Compound  Space group  Method  Volume per atom [Å^3/atom]
LaNi3B4O12  R32  SevenNet-0 (machine-learned potential)  10.5